ωB97M-V/SMD//B3LYP-D4 gives the aqueous oxidation of the Si-As bond of SiH2(OH)-AsH2 (a cluster model of arsenic-doped silicon) by H2SO5 (3 further explicit waters, etchant at 1 mol/L, its parts already together, multistep oxidation) (remark: this method missed its lab check; B3LYP-D4 and ωB97M-V disagree, so the saddle may be misplaced) a gas-phase electronic term ΔE‡_gas of the Gibbs energy of activation at 25 °C of -13.2 kJ mol⁻¹, a continuum solvation term of the activation Gibbs energy ΔG‡ at 25 °C of 52.3 kJ mol⁻¹, a zero-point energy contribution to the Gibbs free energy of activation at 25 °C of 0.0 kJ mol⁻¹, a thermal enthalpy contribution to the Gibbs free energy of activation at 25 °C of 1.3 kJ mol⁻¹ and a −TΔS contribution to ΔG‡ at 25 °C of 48.9 kJ mol⁻¹.
ωB97M-V/SMD//B3LYP-D4 gives the aqueous oxidation of the Si-Si bond of SiH(NH2)2-SiH3 (a cluster model of silicon-rich nitride) by H2O2 (3 further explicit waters, etchant at 1 mol/L, multistep oxidation) (remark: this method missed its lab check; rough, as its top isn't a saddle) a gas-phase electronic term ΔE‡_gas of the Gibbs energy of activation at 25 °C of -10.4 kJ mol⁻¹, a continuum solvation term of the activation Gibbs energy ΔG‡ at 25 °C of 16.2 kJ mol⁻¹, a zero-point energy contribution to the Gibbs free energy of activation at 25 °C of 5.2 kJ mol⁻¹, a thermal enthalpy contribution to the Gibbs free energy of activation at 25 °C of -0.5 kJ mol⁻¹ and a −TΔS contribution to ΔG‡ at 25 °C of 49.0 kJ mol⁻¹.
ωB97M-V/SMD//B3LYP-D4 predicts that the aqueous cleavage of the Si-O bond of Si(OH)3-OAl(OH)3⁻ (a cluster model of a silicate of Al) by HF with H3O⁺ (3 further explicit waters, etchant at 1 mol/L, its parts already together, associative path) (remark: this method missed its lab check; the metal has fewer neighbors than in many solids, so may react far more easily than its film; the metal may hold too few waters; forms with a further bridge, which can be much lower, were left out) has a gas-phase electronic term ΔE‡_gas of the Gibbs energy of activation at 25 °C of 85.6 kJ mol⁻¹, a zero-point energy contribution to the Gibbs free energy of activation at 25 °C of -14.6 kJ mol⁻¹, a thermal enthalpy contribution to the Gibbs free energy of activation at 25 °C of 0.7 kJ mol⁻¹ and a −TΔS contribution to ΔG‡ at 25 °C of -4.4 kJ mol⁻¹.
ωB97M-V/SMD//B3LYP-D4 predicts that the aqueous oxidation of the Ge-Si bond of GeH(SiH3)(OH)-SiH3 (a cluster model of SiGe) by H2O2 with NH3 (3 further explicit waters, etchant at 1 mol/L, its parts already together, multistep oxidation) (remark: this method missed its lab check; ωB97M-V's barriers for Ge and SiGe are far above those from measured etch rates) has a gas-phase electronic term ΔE‡_gas of the Gibbs energy of activation at 25 °C of 1.6 kJ mol⁻¹, a continuum solvation term of the activation Gibbs energy ΔG‡ at 25 °C of -0.4 kJ mol⁻¹, a zero-point energy contribution to the Gibbs free energy of activation at 25 °C of 7.5 kJ mol⁻¹, a thermal enthalpy contribution to the Gibbs free energy of activation at 25 °C of -1.2 kJ mol⁻¹ and a −TΔS contribution to ΔG‡ at 25 °C of 58.3 kJ mol⁻¹.
ωB97M-V/SMD//B3LYP-D4 gives the aqueous cleavage of the Si-O bond of Si(CH3)(OH)2-OSiH3 (a cluster model of a low-k organosilicate) by F⁻ (1 further explicit water, etchant at 1 mol/L, associative path) (remark: this method missed its lab check; with so few waters the barrier may be far off) a gas-phase electronic term ΔE‡_gas of the Gibbs energy of activation at 25 °C of 5.2 kJ mol⁻¹, a continuum solvation term of the activation Gibbs energy ΔG‡ at 25 °C of 34.7 kJ mol⁻¹, a zero-point energy contribution to the Gibbs free energy of activation at 25 °C of -1.6 kJ mol⁻¹, a thermal enthalpy contribution to the Gibbs free energy of activation at 25 °C of -0.2 kJ mol⁻¹ and a −TΔS contribution to ΔG‡ at 25 °C of 1.4 kJ mol⁻¹.
ωB97M-V/SMD//B3LYP-D4 predicts that the aqueous cleavage of the Ti-N bond of Ti(OH)3-NHTi(OH)3 (a cluster model of the oxidised surface of a nitride of Ti) by two HF (3 further explicit waters, etchant at 1 mol/L, its parts already together, a path on which the metal first binds the new group) (remark: this method missed its lab check; the metal has fewer neighbors than in many solids, so may react far more easily than its film; the metal may hold too few waters; ωB97M-V's barriers on metals are below measured ones; forms with a further bridge, which can be much lower, were left out) has a gas-phase electronic term ΔE‡_gas of the Gibbs energy of activation at 25 °C of 42.6 kJ mol⁻¹, a continuum solvation term of the activation Gibbs energy ΔG‡ at 25 °C of 3.5 kJ mol⁻¹, a zero-point energy contribution to the Gibbs free energy of activation at 25 °C of -11.6 kJ mol⁻¹, a thermal enthalpy contribution to the Gibbs free energy of activation at 25 °C of 0.7 kJ mol⁻¹ and a −TΔS contribution to ΔG‡ at 25 °C of -1.7 kJ mol⁻¹.
ωB97M-V/SMD//B3LYP-D4 gives H$_3$O⁺-mediated Si–N hydrolysis in the SiN_x cluster model Si(NH$_2$)$_3$-NH$_2$ in aqueous acid (2 further explicit waters, etchant at 1 mol/L, associative path) (remark: this method missed its lab check; ωB97M-V's Si-N barriers are far below those from measured etch rates) a gas-phase electronic term ΔE‡_gas of the Gibbs energy of activation at 25 °C of 31.0 kJ mol⁻¹, a continuum solvation term of the activation Gibbs energy ΔG‡ at 25 °C of 19.7 kJ mol⁻¹, a zero-point energy contribution to the Gibbs free energy of activation at 25 °C of -12.1 kJ mol⁻¹, a thermal enthalpy contribution to the Gibbs free energy of activation at 25 °C of 2.8 kJ mol⁻¹ and a −TΔS contribution to ΔG‡ at 25 °C of -6.9 kJ mol⁻¹.
ωB97M-V/SMD//B3LYP-D4 predicts that the aqueous Y(OH)F(H$_2$O)-OY(OH)$_2$(H$_2$O) + HF$_2$⁻ reaction (Y–O cleavage, Y$_2$O$_3$ cluster model) (3 further explicit waters, etchant at 1 mol/L, a path on which the metal first binds the new group) (remark: this method missed its lab check; the metal has fewer neighbors than in many solids, so may react far more easily than its film; the metal may hold too few waters; ωB97M-V's barriers on metals are below measured ones; forms with a further bridge, which can be much lower, were left out) has a gas-phase electronic term ΔE‡_gas of the Gibbs energy of activation at 25 °C of 116.1 kJ mol⁻¹, a continuum solvation term of the activation Gibbs energy ΔG‡ at 25 °C of -56.6 kJ mol⁻¹, a zero-point energy contribution to the Gibbs free energy of activation at 25 °C of -9.0 kJ mol⁻¹, a thermal enthalpy contribution to the Gibbs free energy of activation at 25 °C of 1.5 kJ mol⁻¹ and a −TΔS contribution to ΔG‡ at 25 °C of -3.3 kJ mol⁻¹.
ωB97M-V/SMD//B3LYP-D4 gives the aqueous oxidation of the Si-B bond of SiH2(OH)-BH3⁻ (a cluster model of boron-doped silicon) by H2O2 with NH3 (3 further explicit waters, etchant at 1 mol/L, its parts already together, one-step oxidation) (remark: this method missed its lab check) a gas-phase electronic term ΔE‡_gas of the Gibbs energy of activation at 25 °C of 41.4 kJ mol⁻¹, a continuum solvation term of the activation Gibbs energy ΔG‡ at 25 °C of 9.8 kJ mol⁻¹, a zero-point energy contribution to the Gibbs free energy of activation at 25 °C of 8.4 kJ mol⁻¹, a thermal enthalpy contribution to the Gibbs free energy of activation at 25 °C of -1.9 kJ mol⁻¹ and a −TΔS contribution to ΔG‡ at 25 °C of 53.6 kJ mol⁻¹.
ωB97M-V/SMD//B3LYP-D4 gives the aqueous GeH$_2$(OH)-SiH$_3$ + NH$_2$O⁻ reaction (Ge–Si cleavage, SiGe cluster model) (3 further explicit waters, etchant at 1 mol/L, associative path) (remark: this method missed its lab check; ωB97M-V's barriers for Ge and SiGe are far above those from measured etch rates) a gas-phase electronic term ΔE‡_gas of the Gibbs energy of activation at 25 °C of -19.7 kJ mol⁻¹, a continuum solvation term of the activation Gibbs energy ΔG‡ at 25 °C of 56.5 kJ mol⁻¹, a zero-point energy contribution to the Gibbs free energy of activation at 25 °C of -4.9 kJ mol⁻¹, a thermal enthalpy contribution to the Gibbs free energy of activation at 25 °C of 1.4 kJ mol⁻¹ and a −TΔS contribution to ΔG‡ at 25 °C of 47.8 kJ mol⁻¹.
ωB97M-V/SMD//B3LYP-D4 gives the breaking of the Si-Ge bond in a cluster model of SiGe, Si(OH)$_3$-Ge(SiH$_3$)$_3$, on reaction with HF in the aqueous phase (3 further explicit waters, etchant at 1 mol/L, associative path) (remark: this method missed its lab check; ωB97M-V's barriers for Ge and SiGe are far above those from measured etch rates) a gas-phase electronic term ΔE‡_gas of the Gibbs energy of activation at 25 °C of -11.1 kJ mol⁻¹, a continuum solvation term of the activation Gibbs energy ΔG‡ at 25 °C of -1.1 kJ mol⁻¹, a zero-point energy contribution to the Gibbs free energy of activation at 25 °C of 10.3 kJ mol⁻¹, a thermal enthalpy contribution to the Gibbs free energy of activation at 25 °C of -2.6 kJ mol⁻¹ and a −TΔS contribution to ΔG‡ at 25 °C of 58.6 kJ mol⁻¹.
ωB97M-V/SMD//B3LYP-D4 predicts that the aqueous cleavage of the Si-Cl bond of Si(SiH3)3-Cl (a cluster model of silicon after a halogen's etch) by water (4 further explicit waters, in pure water, associative path) (remark: this method missed its lab check) has a gas-phase electronic term ΔE‡_gas of the Gibbs energy of activation at 25 °C of -4.6 kJ mol⁻¹, a continuum solvation term of the activation Gibbs energy ΔG‡ at 25 °C of -25.8 kJ mol⁻¹, a zero-point energy contribution to the Gibbs free energy of activation at 25 °C of 8.5 kJ mol⁻¹, a thermal enthalpy contribution to the Gibbs free energy of activation at 25 °C of 0.7 kJ mol⁻¹ and a −TΔS contribution to ΔG‡ at 25 °C of 49.1 kJ mol⁻¹.
ωB97M-V/SMD//B3LYP-D4 gives NH$_3$-mediated hydrolytic cleavage of the Si–Si bond of the silicon model cluster SiHF$_2$-SiH$_3$ in water (3 further explicit waters, etchant at 1 mol/L, associative path) (remark: this method missed its lab check) a gas-phase electronic term ΔE‡_gas of the Gibbs energy of activation at 25 °C of 101.5 kJ mol⁻¹, a continuum solvation term of the activation Gibbs energy ΔG‡ at 25 °C of -40.4 kJ mol⁻¹, a zero-point energy contribution to the Gibbs free energy of activation at 25 °C of -6.6 kJ mol⁻¹, a thermal enthalpy contribution to the Gibbs free energy of activation at 25 °C of -0.9 kJ mol⁻¹ and a −TΔS contribution to ΔG‡ at 25 °C of 0.3 kJ mol⁻¹.
ωB97M-V/SMD//B3LYP-D4 gives the splitting of the Si–Si linkage of SiH$_3$-SiH$_3$ (a cluster representing silicon) by NH$_3$ dissolved in water (3 further explicit waters, etchant at 1 mol/L, direct path with no adduct) (remark: this method missed its lab check; rough, as its top isn't a saddle) a gas-phase electronic term ΔE‡_gas of the Gibbs energy of activation at 25 °C of 187.2 kJ mol⁻¹, a continuum solvation term of the activation Gibbs energy ΔG‡ at 25 °C of -95.9 kJ mol⁻¹, a zero-point energy contribution to the Gibbs free energy of activation at 25 °C of 3.1 kJ mol⁻¹, a thermal enthalpy contribution to the Gibbs free energy of activation at 25 °C of 0.5 kJ mol⁻¹ and a −TΔS contribution to ΔG‡ at 25 °C of 43.8 kJ mol⁻¹.
ωB97M-V/SMD//B3LYP-D4 gives the aqueous cleavage of the Ga-N bond of Ga(OH)F(H2O)-NHGa(OH)2(H2O) (a cluster model of GaN) by H2O2 (keeping its O-O bond) (3 further explicit waters, etchant at 1 mol/L, a path on which the metal first binds the new group) (remark: this method missed its lab check; the metal has fewer neighbors than in many solids, so may react far more easily than its film; the metal may hold too few waters; ωB97M-V's barriers on metals are below measured ones; forms with a further bridge, which can be much lower, were left out) a gas-phase electronic term ΔE‡_gas of the Gibbs energy of activation at 25 °C of 104.1 kJ mol⁻¹, a continuum solvation term of the activation Gibbs energy ΔG‡ at 25 °C of -36.4 kJ mol⁻¹, a zero-point energy contribution to the Gibbs free energy of activation at 25 °C of -2.7 kJ mol⁻¹, a thermal enthalpy contribution to the Gibbs free energy of activation at 25 °C of -1.0 kJ mol⁻¹ and a −TΔS contribution to ΔG‡ at 25 °C of 3.3 kJ mol⁻¹.
ωB97M-V/SMD//B3LYP-D4 predicts that the aqueous cleavage of the Si-O bond of Si(OSiH3)2F-OSiH3 (a cluster model of SiO2) by H3PO4 with H3O⁺ (3 further explicit waters, etchant at 1 mol/L, its parts already together, associative path) (remark: this method missed its lab check) has a gas-phase electronic term ΔE‡_gas of the Gibbs energy of activation at 25 °C of 4.2 kJ mol⁻¹, a continuum solvation term of the activation Gibbs energy ΔG‡ at 25 °C of -17.1 kJ mol⁻¹, a zero-point energy contribution to the Gibbs free energy of activation at 25 °C of 15.4 kJ mol⁻¹ and a thermal enthalpy contribution to the Gibbs free energy of activation at 25 °C of -4.2 kJ mol⁻¹.